Computed values

[DFT-PBEsol] orthorhombic AlTaO4 [Cmc21] (remark: doubtful): electron effective mass = 2.17 m_e
[DFT-PBEsol] monoclinic Sc2InAlN4 [P2/m]: electron effective mass = 0.49 m_e
[DFT-r2SCAN] Ag2CO3 [P21/m], -1.6% uniaxial strain along [010]: electron effective mass = 0.75 m_e
[DFT-PBEsol] orthorhombic BaPbTi2O6 [Amm2], ε_[001] = -1.6%, uniaxial: electron effective mass = 0.71 m_e
[optB86b-vdW] hexagonal AlBNP [P-6m2], in the unit cell of GaBNP: electron effective mass = 0.23 m_e
[mBJ] orthorhombic ordered Sn0.75Ge0.25O2 [Pmmm], applied [001]–[010] shear of +1.5%: electron effective mass = 0.24 m_e
[DFT-PBEsol] rhombohedral PbSnP2 [R3m]: electron effective mass = 0.37 m_e
[PBEsol+SOC] GaAl3P2As2 [Pm], +0.8% uniaxial strain along [001] (remark: doubtful): electron effective mass = 0.20 m_e